Simulation summary

Crystal & System & Functional & Remark & Incorporation energy (negative if favourable) [eV] \\
\hline
clean Si(001)-2×1, strained by −3.0% in its plane & reaction N (adatom) + Si (top layer) → N (top layer) + Si (adatom) (incorporation of an adatom), 2.22 nm² cell & rev-vdW-DF2//r²SCAN+rVV10 & not checked against measurements & -0.88 \\
clean Si(001)-2x1, As top layer & reaction In (adatom) + As (top layer) → In (top layer) + As (adatom) (incorporation of an adatom), 2.36 nm² slab cell & r²SCAN+rVV10 & not checked against measurements & 0.63 \\